According to r²SCAN, tetragonal Sn₄C (I4₁/a, No. 88) has a ρ_calc of 6.13 g/cm³, an energy relative to the most stable decomposition products of 454 meV per atom, an E_coh of 3.68 eV atom⁻¹ and a D(E_F) of 0.00 per eV per atom.